Relaxed structures from a DFT study of Si on C's site next to Si on C's site in SiC (P63mc)

They can include metastable forms and reference structures, such as a clean host or a free molecule. Learned potentials proposed many of the starting structures, and made any amorphous part.

A periodic cell (C198Si202), relaxed in DD-r2SCAN (15.1% exact exchange):
400
Lattice="15.3472 0 0 -7.6736 13.291 0 0 0 20.0951" pbc="T T T"
Si -1.536 7.977 -0.001
Si 1.535 7.977 -0.001
Si -3.069 10.635 0.001
Si 0 10.635 0.001
Si 3.068 10.635 0.001
C 1.642 2.776 1.79
C 13.704 2.776 1.79
Si -0.001 0.015 1.873
C 3.146 0.006 1.89
C 6.162 0.006 1.882
C 9.184 0.006 1.881
C 12.2 0.006 1.89
C 4.619 2.67 1.875
C 7.673 2.666 1.878
C 10.727 2.669 1.875
C 0 5.326 1.887
C 6.144 5.321 1.879
C 9.202 5.321 1.879
C 3.097 5.351 1.872
C 12.249 5.351 1.872
C -1.536 7.977 1.885
C 1.535 7.977 1.885
C 4.6 7.962 1.878
C 7.673 7.974 1.884
C 10.746 7.962 1.878
C -3.063 10.631 1.888
C 0 10.635 1.885
C 3.062 10.631 1.888
C 6.106 10.574 1.883
C 9.24 10.575 1.883
Si 0 2.12 2.273
Si 3.089 1.788 2.509
Si 6.148 1.778 2.509
Si 9.198 1.778 2.509
Si 12.257 1.788 2.509
Si 4.614 4.44 2.508
Si 7.673 4.434 2.509
Si 10.732 4.44 2.508
Si -1.58 4.486 2.503
Si 1.579 4.486 2.503
Si -3.077 7.098 2.511
Si 0 7.096 2.514
Si 3.076 7.098 2.511
Si 6.14 7.088 2.511
Si 9.206 7.088 2.511
Si -4.586 9.709 2.512
Si -1.53 9.746 2.514
Si 1.529 9.746 2.514
Si 4.585 9.709 2.513
Si 7.673 9.741 2.525
Si -3.022 12.41 2.515
Si -0.001 12.407 2.514
Si 3.021 12.409 2.515
Si -5.928 12.286 2.61
Si 5.927 12.286 2.61
Si 0 1.758 4.398
C 3.144 1.77 4.409
C 6.16 1.77 4.402
C 9.186 1.77 4.402
C 12.202 1.77 4.409
C 4.614 4.434 4.404
C 7.673 4.43 4.403
C 10.732 4.434 4.404
C -1.579 4.49 4.401
C 1.578 4.49 4.401
C -3.076 7.1 4.404
C 0 7.089 4.404
C 3.076 7.1 4.404
C 6.138 7.085 4.405
C 9.207 7.085 4.405
C -4.583 9.711 4.407
C -1.53 9.743 4.405
C 1.529 9.743 4.405
C 4.582 9.711 4.407
C 7.673 9.734 4.421
C -3.052 12.399 4.408
C -0.001 12.401 4.406
C 3.051 12.399 4.408
C -6.049 12.294 4.48
C 6.048 12.294 4.48
Si 6.148 -0.001 5.029
Si 9.198 -0.001 5.029
Si 4.65 2.66 5.028
Si 7.673 2.659 5.027
Si 10.696 2.66 5.028
Si 0 5.316 5.023
Si 3.095 5.349 5.031
Si 6.144 5.316 5.027
Si 9.202 5.316 5.027
Si 12.251 5.348 5.031
Si -1.535 7.974 5.025
Si 1.534 7.974 5.025
Si 4.6 7.962 5.032
Si 7.673 7.962 5.032
Si 10.746 7.961 5.032
Si -3.062 10.624 5.027
Si 0 10.63 5.026
Si 3.061 10.624 5.027
Si 1.74 2.774 5.124
Si 13.606 2.774 5.124
Si 6.102 10.559 5.065
Si 9.244 10.559 5.065
Si 7.673 13.013 5.092
Si -4.575 13.284 5.057
Si 4.574 13.283 5.057
C 3.081 0 6.931
C 6.141 0 6.914
C 9.205 0 6.914
C 12.265 0 6.931
C 4.616 2.661 6.919
C 7.673 2.658 6.912
C 10.73 2.661 6.919
C 0 5.312 6.908
C 3.079 5.319 6.919
C 6.141 5.314 6.914
C 9.205 5.314 6.914
C 12.267 5.319 6.919
C -1.535 7.971 6.91
C 1.534 7.971 6.91
C 4.604 7.967 6.917
C 7.673 7.965 6.919
C 10.742 7.967 6.917
C -3.069 10.629 6.912
C 0 10.631 6.91
C 3.068 10.629 6.912
C 6.135 10.605 6.942
C 9.211 10.605 6.942
C 1.577 2.679 6.984
C 13.769 2.679 6.984
C 7.673 13.243 6.961
Si 1.541 0.879 7.549
Si 7.673 0.886 7.542
Si 13.805 0.879 7.549
Si 0 3.547 7.55
Si 6.145 3.544 7.546
Si 9.201 3.544 7.546
Si -1.538 6.2 7.54
Si 1.537 6.2 7.54
Si 4.608 6.202 7.548
Si 7.673 6.197 7.545
Si 10.738 6.202 7.548
Si -3.07 8.856 7.541
Si 0 8.858 7.538
Si 3.069 8.856 7.541
Si -4.602 11.511 7.549
Si -1.534 11.517 7.539
Si 1.533 11.517 7.539
Si 4.601 11.511 7.549
Si 4.612 0.89 7.551
Si 10.734 0.889 7.551
Si 3.098 3.557 7.584
Si 12.248 3.557 7.584
Si 6.137 8.842 7.559
Si 9.209 8.842 7.559
Si 7.673 11.483 7.583
C 1.535 0.883 9.436
C 4.607 0.888 9.437
C 7.673 0.886 9.431
C 10.739 0.888 9.437
C 13.811 0.883 9.436
C 0 3.544 9.437
C 6.142 3.544 9.435
C 9.204 3.544 9.435
C -1.537 6.2 9.43
C 1.536 6.2 9.43
C 4.607 6.201 9.435
C 7.673 6.199 9.434
C 10.739 6.201 9.435
C -3.07 8.858 9.43
C 0 8.859 9.428
C 3.069 8.858 9.43
C 6.138 8.851 9.443
C 9.208 8.851 9.443
C -4.604 11.515 9.436
C -1.535 11.518 9.429
C 1.534 11.518 9.428
C 4.603 11.515 9.436
C 3.085 3.551 9.459
C 12.261 3.551 9.459
C 7.673 11.502 9.458
Si -1.535 7.973 10.049
Si 1.534 7.973 10.049
Si 0 10.631 10.048
Si 6.14 -0.001 10.051
Si 9.206 -0.001 10.051
Si 1.538 2.659 10.052
Si 4.613 2.659 10.063
Si 7.673 2.657 10.054
Si 10.733 2.658 10.063
Si 13.808 2.659 10.052
Si 0 5.316 10.05
Si 3.073 5.321 10.061
Si 6.14 5.315 10.055
Si 9.206 5.315 10.055
Si 12.273 5.321 10.061
Si 4.602 7.971 10.056
Si 7.673 7.967 10.06
Si 10.744 7.971 10.056
Si -3.068 10.63 10.05
Si 3.067 10.63 10.05
Si 6.135 10.623 10.061
Si 9.211 10.624 10.061
Si -4.602 13.289 10.052
Si 4.601 13.289 10.052
Si 7.673 13.286 10.054
C 3.071 -0.001 11.933
C 6.14 -0.001 11.933
C 12.275 -0.001 11.933
C -1.537 2.659 11.933
C 1.536 2.659 11.933
C 4.608 2.657 11.94
C 7.673 2.657 11.935
C 10.738 2.657 11.94
C -3.071 5.321 11.939
C 0 5.319 11.931
C 3.07 5.321 11.939
C 6.139 5.316 11.936
C 9.207 5.316 11.936
C -4.603 7.973 11.936
C -1.534 7.975 11.932
C 1.534 7.975 11.932
C 4.602 7.973 11.936
C 7.673 7.972 11.939
C -6.136 10.629 11.939
C -3.067 10.631 11.931
C 0 10.632 11.932
C 3.066 10.631 11.931
C 6.135 10.629 11.939
C -7.674 13.29 11.933
C 1.532 13.29 11.933
Si 0 1.773 12.555
Si 3.071 1.772 12.558
Si 6.141 1.77 12.563
Si 9.205 1.77 12.563
Si 12.275 1.772 12.558
Si -1.535 4.433 12.557
Si 1.534 4.433 12.557
Si 4.604 4.431 12.563
Si 7.673 4.429 12.563
Si 10.742 4.431 12.563
Si -3.068 7.091 12.563
Si 0 7.09 12.559
Si 3.067 7.091 12.563
Si 6.137 7.088 12.564
Si 9.209 7.088 12.564
Si -4.6 9.745 12.56
Si -1.534 9.746 12.56
Si 1.533 9.746 12.56
Si 4.599 9.745 12.56
Si 7.673 9.744 12.562
Si -6.138 12.404 12.557
Si -3.067 12.403 12.557
Si -0.001 12.403 12.561
Si 3.066 12.403 12.557
Si 6.137 12.404 12.557
C 0 1.775 14.44
C 3.071 1.773 14.443
C 6.141 1.77 14.449
C 9.205 1.77 14.449
C 12.275 1.773 14.443
C -1.535 4.437 14.441
C 1.534 4.437 14.441
C 4.604 4.432 14.449
C 10.742 4.432 14.449
C -3.068 7.093 14.449
C 0 7.093 14.448
C 3.067 7.093 14.449
C -4.598 9.746 14.444
C -1.533 9.748 14.45
C 1.532 9.748 14.45
C 4.597 9.746 14.444
C 7.673 9.747 14.447
C -6.137 12.405 14.442
C -3.065 12.403 14.443
C -0.001 12.404 14.449
C 3.064 12.403 14.443
C 6.136 12.405 14.442
C 7.673 4.431 14.45
C 6.137 7.09 14.451
C 9.209 7.09 14.451
Si -0.001 0.001 15.056
Si 6.14 -0.001 15.069
Si 9.206 -0.001 15.069
Si -1.536 2.665 15.052
Si 1.535 2.665 15.052
Si 4.607 2.658 15.063
Si 7.673 2.658 15.069
Si 10.739 2.658 15.063
Si -3.07 5.322 15.063
Si 0 5.321 15.063
Si 3.069 5.322 15.063
Si 6.139 5.318 15.069
Si 9.207 5.318 15.069
Si -4.603 7.977 15.069
Si -1.534 7.977 15.071
Si 1.533 7.977 15.071
Si 4.601 7.977 15.069
Si 7.673 7.976 15.069
Si -6.133 10.631 15.055
Si -3.067 10.633 15.069
Si 0 10.634 15.072
Si 3.066 10.633 15.069
Si 6.131 10.631 15.055
Si -4.598 13.289 15.055
Si 4.597 13.289 15.055
C -0.001 0.001 16.939
C -1.54 2.673 16.927
C 1.539 2.673 16.927
C 4.61 2.659 16.941
C 10.736 2.659 16.942
C -3.072 5.327 16.942
C 0 5.324 16.945
C 3.071 5.327 16.941
C -6.127 10.627 16.929
C 6.126 10.627 16.929
C -4.592 13.288 16.931
C 4.591 13.288 16.931
C 6.141 0 16.952
C 9.205 0 16.952
C 7.673 2.66 16.951
C 6.139 5.319 16.95
C 9.206 5.319 16.951
C -4.603 7.978 16.951
C -1.535 7.978 16.954
C 1.534 7.978 16.954
C 4.602 7.978 16.951
C 7.673 7.977 16.951
C -3.068 10.635 16.953
C 0 10.635 16.956
C 3.066 10.634 16.953
Si 1.559 0.9 17.53
Si 13.787 0.899 17.53
Si 7.673 11.489 17.527
Si 4.608 0.889 17.576
Si 7.673 0.888 17.58
Si 10.738 0.888 17.576
Si 6.141 3.547 17.577
Si 9.205 3.547 17.577
Si 0 3.551 17.559
Si 3.082 3.556 17.555
Si 12.264 3.556 17.555
Si -1.536 6.206 17.578
Si 1.535 6.206 17.578
Si 4.606 6.207 17.575
Si 7.673 6.206 17.58
Si 10.74 6.207 17.575
Si -3.069 8.863 17.582
Si 0 8.863 17.584
Si 3.068 8.863 17.582
Si 6.136 8.861 17.577
Si 9.209 8.861 17.576
Si -4.604 11.521 17.573
Si -1.534 11.521 17.583
Si 1.533 11.521 17.583
Si 4.602 11.521 17.573
C 1.574 0.909 19.398
C 13.772 0.909 19.398
C 0 3.551 19.449
C 3.097 3.567 19.431
C 12.249 3.567 19.43
C 7.673 11.465 19.388
C 4.61 0.89 19.468
C 7.673 0.891 19.468
C 10.736 0.89 19.468
C 9.202 3.55 19.466
C 6.144 3.55 19.466
C -1.537 6.206 19.47
C 1.536 6.206 19.47
C 4.61 6.21 19.462
C 7.673 6.208 19.469
C 10.736 6.21 19.462
C -3.07 8.864 19.473
C 0 8.863 19.475
C 3.069 8.864 19.473
C 6.136 8.86 19.467
C 9.21 8.86 19.467
C -4.604 11.522 19.469
C -1.535 11.522 19.474
C 1.534 11.522 19.474
C 4.603 11.522 19.469
Si 7.673 13.276 19.821
Si 1.571 2.686 20.026
Si 13.776 2.686 20.026
Si 3.075 0.003 20.088
Si 6.143 0.005 20.092
Si 9.203 0.004 20.092
Si 12.271 0.003 20.088
Si 4.611 2.666 20.083
Si 7.673 2.664 20.089
Si 10.735 2.666 20.083
Si 0 5.321 20.089
Si 3.08 5.328 20.082
Si 6.141 5.321 20.088
Si 9.205 5.321 20.088
Si 12.266 5.328 20.082
Si 4.605 7.975 20.089
Si 7.673 7.979 20.091
Si 10.741 7.975 20.089
Si -6.137 10.63 20.084
Si 6.136 10.63 20.085

A periodic cell (C198Si202, charge +2), relaxed in r2SCAN:
400
Lattice="15.3893 0 0 -7.6947 13.3275 0 0 0 20.1545" pbc="T T T"
Si 6.154 0 -0.002
Si 4.619 2.668 -0.001
Si 3.084 5.335 0
Si 6.156 5.333 0
Si 1.542 7.998 -0.001
Si 4.619 7.997 0
Si 7.694 7.996 -0.001
Si -3.079 10.662 -0.002
Si -0.001 10.661 -0.002
C 3.082 0.001 1.88
C 6.154 0 1.885
C -1.534 2.669 1.869
C 1.551 2.671 1.871
C 4.62 2.668 1.887
C 7.691 2.668 1.881
C 10.767 2.666 1.873
C -3.081 5.338 1.87
C 0.011 5.339 1.871
C 3.083 5.335 1.888
C 6.157 5.333 1.889
C 9.231 5.333 1.883
C -1.536 8 1.88
C 1.542 7.999 1.887
C 4.619 7.998 1.889
C 7.695 7.997 1.889
C 10.769 7.999 1.882
C -3.079 10.662 1.886
C -0.001 10.661 1.885
C 3.078 10.658 1.881
C 6.156 10.659 1.883
C 9.234 10.658 1.882
C -7.69 13.321 1.87
C 1.533 13.324 1.874
C 4.614 13.323 1.873
Si 0.018 1.774 2.472
Si 3.084 1.778 2.507
Si 6.156 1.776 2.512
Si 9.225 1.772 2.494
Si 12.309 1.776 2.479
Si 1.545 4.446 2.505
Si 4.62 4.444 2.516
Si 7.695 4.443 2.514
Si 10.77 4.445 2.495
Si -1.533 4.46 2.472
Si -3.078 7.119 2.495
Si 0.003 7.114 2.507
Si 3.081 7.111 2.516
Si 6.157 7.109 2.518
Si 9.233 7.109 2.514
Si -4.618 9.773 2.512
Si -1.54 9.775 2.511
Si 1.538 9.774 2.512
Si 4.617 9.774 2.514
Si 7.695 9.773 2.514
Si -6.147 12.434 2.495
Si -3.077 12.438 2.511
Si -0.004 12.437 2.509
Si 3.069 12.434 2.494
Si 6.156 12.436 2.495
C 0.031 1.77 4.351
C 3.087 1.776 4.405
C 6.155 1.774 4.409
C 9.218 1.765 4.383
C 12.313 1.779 4.369
C 1.545 4.446 4.405
C 4.621 4.444 4.414
C 7.697 4.44 4.413
C 10.774 4.443 4.392
C -1.529 4.473 4.351
C -3.078 7.129 4.385
C 0.003 7.117 4.405
C 3.081 7.112 4.414
C 6.157 7.109 4.415
C 9.234 7.107 4.413
C -4.619 9.773 4.412
C -1.541 9.776 4.408
C 1.536 9.775 4.409
C 4.616 9.777 4.413
C 7.694 9.775 4.413
C -6.138 12.429 4.385
C -3.078 12.436 4.408
C -0.009 12.434 4.404
C 3.059 12.432 4.383
C 6.156 12.44 4.392
Si -1.503 2.687 4.887
Si 1.552 2.667 5.009
Si 4.623 2.666 5.028
Si 7.692 2.661 5.025
Si 10.751 2.65 4.969
Si 0.007 5.342 5.009
Si 3.085 5.336 5.03
Si 6.16 5.332 5.034
Si 9.236 5.329 5.027
Si -3.073 5.359 4.963
Si -4.618 7.999 5.026
Si -1.538 8.003 5.021
Si 1.542 8.002 5.028
Si 4.62 8 5.034
Si 7.695 7.997 5.033
Si -6.155 10.661 5.026
Si -3.08 10.661 5.029
Si -0.005 10.661 5.027
Si 3.072 10.662 5.025
Si 6.154 10.666 5.027
Si -7.668 13.318 4.963
Si -4.611 13.326 5.021
Si -1.542 13.324 5.027
Si 1.525 13.32 5.015
Si 4.593 13.318 4.969
C -1.472 2.705 6.731
C -3.066 5.366 6.849
C -7.659 13.321 6.849
C 3.081 -0.001 6.917
C 10.746 2.641 6.854
C 1.556 2.669 6.914
C 4.625 2.664 6.921
C 7.694 2.657 6.92
C 0.011 5.345 6.914
C 3.088 5.337 6.925
C 6.164 5.332 6.927
C 9.242 5.323 6.928
C -4.615 7.993 6.925
C -1.539 8 6.917
C 1.542 8.005 6.921
C 4.622 8.004 6.927
C 7.697 7.998 6.927
C -6.158 10.666 6.925
C -3.083 10.659 6.923
C -0.01 10.658 6.919
C 3.07 10.666 6.92
C 6.153 10.674 6.928
C -1.548 13.321 6.919
C 1.518 13.316 6.909
C 4.582 13.317 6.854
Si 13.858 0.913 7.227
Si 12.337 3.549 7.227
Si 1.552 0.893 7.53
Si 4.618 0.888 7.549
Si 7.678 0.88 7.549
Si 10.739 0.87 7.53
Si 9.231 3.542 7.541
Si 0.027 3.57 7.503
Si 3.1 3.562 7.546
Si -1.529 6.229 7.53
Si 1.556 6.235 7.546
Si 10.784 6.211 7.533
Si -3.078 8.885 7.549
Si 0 8.887 7.549
Si 9.234 8.886 7.547
Si 1.522 11.541 7.549
Si -4.617 11.551 7.549
Si 4.604 11.555 7.541
Si 7.693 11.565 7.533
Si 6.161 3.554 7.551
Si 4.63 6.227 7.554
Si 7.702 6.22 7.555
Si 3.08 8.89 7.551
Si 6.16 8.892 7.555
Si -1.547 11.547 7.552
C 1.591 0.912 9.446
Si 13.671 1.091 9.4
Si 12.396 3.298 9.4
C 3.137 3.575 9.448
C 0.179 3.658 9.432
C -1.493 6.253 9.446
C 1.586 6.261 9.448
C 10.6 0.789 9.455
C 4.616 0.892 9.45
C 7.638 0.876 9.452
C 9.182 3.536 9.453
C 6.155 3.56 9.45
C 4.642 6.234 9.452
C 7.714 6.22 9.454
C 10.799 6.189 9.45
C -3.077 8.882 9.452
C 0.003 8.883 9.45
C 3.082 8.882 9.45
C 6.166 8.902 9.454
C 9.234 8.886 9.45
C -1.554 11.542 9.453
C 1.5 11.509 9.452
C 4.575 11.515 9.453
C -4.619 11.554 9.452
C 7.681 11.59 9.45
Si 1.653 2.686 10.084
Si 4.641 2.668 10.08
Si 7.65 2.651 10.082
Si 6.169 5.335 10.078
Si 9.236 5.312 10.086
Si 0.074 5.421 10.084
Si 3.113 5.351 10.078
Si -4.608 8.007 10.087
Si -1.525 8.029 10.083
Si 1.553 8.017 10.08
Si 4.626 8.007 10.078
Si 7.695 7.997 10.08
Si -0.025 10.645 10.082
Si 3.042 10.631 10.082
Si -6.142 10.665 10.087
Si -3.083 10.659 10.081
Si 6.14 10.674 10.086
Si -4.582 13.324 10.083
Si -1.567 13.315 10.082
Si 1.42 13.259 10.089
Si 10.532 2.498 10.195
Si -3.005 5.496 10.185
Si 4.351 13.204 10.195
Si -7.515 13.309 10.185
Si -1.097 2.921 10.438
C 0.016 0.005 12.03
C 10.731 2.634 12.043
C 1.555 2.67 11.977
C 4.622 2.666 11.969
C 7.685 2.656 11.974
C -3.066 5.343 12.03
C 0.012 5.343 11.977
C 3.088 5.337 11.967
C 6.162 5.332 11.966
C 9.238 5.324 11.97
C -1.541 7.997 11.974
C 1.541 8.001 11.969
C 4.62 8.002 11.966
C 7.696 7.998 11.967
C 10.772 7.993 11.971
C -3.086 10.658 11.97
C -0.014 10.654 11.973
C 3.065 10.659 11.974
C 6.151 10.67 11.97
C 9.23 10.664 11.971
C -4.618 13.326 11.974
C -1.553 13.321 11.973
C 1.505 13.308 11.987
C 4.568 13.308 12.043
C -1.485 2.697 12.171
Si 3.097 1.775 12.614
Si 6.149 1.77 12.61
Si 12.291 1.766 12.646
Si 4.625 4.444 12.603
Si 7.691 4.436 12.606
Si 10.758 4.437 12.625
Si 1.56 4.455 12.616
Si -3.08 7.135 12.64
Si 0.008 7.126 12.614
Si 3.083 7.115 12.603
Si 6.157 7.109 12.601
Si 9.23 7.105 12.604
Si -4.62 9.772 12.608
Si -1.546 9.774 12.611
Si 1.529 9.772 12.61
Si 4.609 9.774 12.606
Si 7.69 9.772 12.604
Si -6.134 12.424 12.64
Si -3.081 12.433 12.611
Si -0.026 12.425 12.619
Si 6.144 12.43 12.625
Si 9.191 1.748 12.655
Si 0.062 1.766 12.705
Si -1.517 4.503 12.705
Si 3.032 12.417 12.655
C 3.083 1.776 14.503
C 6.153 1.773 14.5
C 9.218 1.764 14.529
C 12.313 1.778 14.522
C 1.542 4.445 14.505
C 4.619 4.443 14.494
C 7.695 4.438 14.497
C 10.774 4.441 14.509
C -3.08 7.117 14.517
C 0.001 7.113 14.503
C 3.079 7.111 14.494
C 6.156 7.108 14.493
C 9.233 7.106 14.495
C -4.621 9.772 14.497
C -1.544 9.772 14.5
C 1.534 9.773 14.5
C 4.613 9.777 14.497
C 7.692 9.774 14.495
C -6.15 12.433 14.517
C -3.082 12.436 14.5
C -0.012 12.432 14.507
C 3.059 12.433 14.529
C 6.155 12.442 14.509
C 0.023 1.772 14.558
C -1.532 4.466 14.558
Si 3.083 -0.001 15.134
Si -1.534 2.669 15.15
Si 1.559 2.671 15.149
Si 4.621 2.667 15.126
Si 7.685 2.664 15.135
Si 10.764 2.663 15.138
Si -3.086 5.342 15.15
Si 0.015 5.346 15.149
Si 3.086 5.336 15.124
Si 6.157 5.332 15.121
Si 9.229 5.331 15.126
Si -1.538 8.002 15.134
Si 1.542 8 15.126
Si 4.618 7.998 15.121
Si 7.692 7.995 15.12
Si 10.765 8 15.13
Si -3.082 10.66 15.126
Si -0.006 10.658 15.129
Si 3.071 10.655 15.135
Si 6.153 10.659 15.126
Si 9.232 10.655 15.13
Si -7.689 13.316 15.15
Si -1.545 13.325 15.129
Si 1.521 13.318 15.148
Si 4.61 13.322 15.138
C 3.079 0.001 17.013
C 6.152 -0.001 17.011
C -1.537 2.667 17.022
C 1.547 2.67 17.022
C 4.618 2.667 17.009
C 7.69 2.667 17.015
C 10.769 2.665 17.015
C 0.008 5.337 17.022
C 3.082 5.334 17.008
C 6.156 5.332 17.006
C 9.231 5.332 17.008
C 12.307 5.335 17.023
C -1.538 7.998 17.013
C 1.541 7.997 17.009
C 4.618 7.997 17.006
C 7.694 7.996 17.005
C 10.769 7.998 17.011
C -3.08 10.661 17.009
C -0.003 10.66 17.011
C 3.076 10.658 17.015
C 6.155 10.66 17.008
C 9.233 10.659 17.011
C 1.532 13.324 17.023
C 4.614 13.326 17.015
C 7.695 13.322 17.023
Si 1.542 0.889 17.644
Si 4.617 0.891 17.642
Si 7.689 0.889 17.645
Si 10.768 0.886 17.643
Si 13.849 0.886 17.644
Si 0.005 3.557 17.645
Si 3.086 3.56 17.644
Si 6.154 3.558 17.642
Si 9.229 3.556 17.641
Si 12.308 3.555 17.644
Si -1.537 6.223 17.644
Si 1.548 6.224 17.644
Si 4.62 6.222 17.639
Si 7.693 6.221 17.638
Si 10.766 6.222 17.643
Si -3.08 8.886 17.641
Si 0.002 8.885 17.642
Si 3.08 8.883 17.642
Si 6.155 8.883 17.638
Si 9.23 8.884 17.641
Si -4.618 11.549 17.641
Si -1.541 11.55 17.641
Si 1.536 11.546 17.645
Si 4.615 11.546 17.641
Si 7.694 11.544 17.643
C 1.541 0.89 19.531
C 4.617 0.891 19.532
C 7.691 0.89 19.533
C 10.77 0.888 19.53
C 13.85 0.887 19.53
C 0.004 3.557 19.53
C 3.085 3.559 19.531
C 6.155 3.558 19.532
C 9.23 3.556 19.53
C 12.31 3.555 19.53
C -1.537 6.221 19.531
C 1.547 6.223 19.531
C 4.62 6.222 19.532
C 7.693 6.221 19.53
C 10.768 6.222 19.53
C -3.079 8.885 19.531
C 0.003 8.885 19.532
C 3.08 8.883 19.532
C 6.156 8.884 19.53
C 9.231 8.884 19.53
C 1.538 11.547 19.533
C 4.617 11.547 19.53
C 7.694 11.546 19.53
C -4.618 11.55 19.531
C -1.54 11.55 19.533
Si 3.081 0.001 20.149
Si -1.537 2.667 20.141
Si 1.547 2.67 20.144
Si 10.769 2.666 20.144
Si -3.081 5.335 20.142
Si 0.007 5.336 20.144
Si -1.537 7.999 20.149
Si -7.693 13.323 20.142
Si 1.535 13.325 20.146
Si 4.615 13.324 20.144
Si 7.691 2.668 20.15
Si 9.23 5.333 20.151
Si 10.769 7.998 20.15
Si 3.078 10.658 20.15
Si 6.155 10.659 20.151
Si 9.233 10.659 20.15
